At the PBEsol level, MnAu2Al [Pmmm] (on the lattice of MnAu2Ga) shows a mean nearest-neighbor separation of 2.747 Å and an avg. NN distance at the Al site (12 neighbors) of 2.836 Å.